At the DFT (PBEsol) level, a neutral Se self-interstitial (Se_i) in ZrSc2As2Se2 in Pmmm (28 atoms/cell) shows a largest shift of a host atom of 1.402 Å.
According to DFT (PBEsol), a neutral P self-interstitial (P_i) in BaLi4P2 in I4_1/amd (28 atoms/cell) has a largest shift of a host atom of 2.259 Å.
According to r2SCAN+D3(BJ), a neutral S self-interstitial (S_i) in Nb3TaS4Se4 in P3m1 (36 atoms/cell) has a largest shift of a host atom of 0.290 Å.
At the DFT (PBEsol) level, a neutral Mg interstitial in Mg3Sb2 in P-3m1 (under -1.5% of biaxial strain in the (0001) plane, 45-atom cell) shows a largest shift of a host atom of 0.170 Å.
At the DFT (PBEsol) level, a neutral H interstitial in Mg2TiSnO6 in R3 (40-atom cell) shows a largest shift of a host atom of 0.228 Å.
According to DFT (PBE), a neutral O self-interstitial (O_i) in MgO in Fm-3m (54 atoms/cell) has a largest shift of a host atom of 0.705 Å.
At the PBE+D3(BJ) level, neutral H in an interstitial position (H_i) in HfSSe in P3m1 (27 atoms/cell) shows a largest shift of a host atom of 0.123 Å.
According to r2SCAN meta-GGA, a neutral Cd self-interstitial (Cd_i) in SnCdAs2 in R-3m (28 atoms/cell) has a largest shift of a host atom of 0.455 Å.
According to DFT (PBEsol), a neutral O self-interstitial (O_i) in IrSnO4 in I4_1md (24 atoms/cell) has a largest shift of a host atom of 0.661 Å.
According to DFT (PBEsol), neutral H in an interstitial position (H_i) in 2H-AlN (48 atoms/cell) has a largest shift of a host atom of 0.040 Å.
At the PBE+D3(BJ) level, a neutral W interstitial in NbWS3Se in P3m1 (under +2% of biaxial strain in the (0001) plane, 24-atom cell) (remark: doubtful: the cells may differ in a second way, such as a distortion that only some of them made, so their differences needn't come from the stated change) shows a largest shift of a host atom of 2.951 Å.
At the DFT (PBEsol) level, neutral C in an interstitial position (C_i) in Cu2AgCo in Pmm2 (32 atoms/cell) shows a largest shift of a host atom of 0.380 Å.
At the DFT (PBEsol) level, a neutral Sn vacancy (next to 1 C) in Sn3CGe2 in P3m1 (24-atom cell) shows a largest shift of a host atom of 0.733 Å.
At the DFT (PBE) level, neutral N in an interstitial position (N_i) in body-centered cubic W (32 atoms/cell) shows a largest shift of a host atom of 0.341 Å.
According to r2SCAN meta-GGA, neutral Ar in an interstitial position (Ar_i) in GeSi9 in R3m (40 atoms/cell) (remark: doubtful: the cell, or its vacuum, may be too small for this result) has a largest shift of a host atom of 1.447 Å.
According to DFT (PBEsol), a neutral O interstitial in Pb2TiSnO6 in I4mm (30-atom cell) has a largest shift of a host atom of 0.586 Å.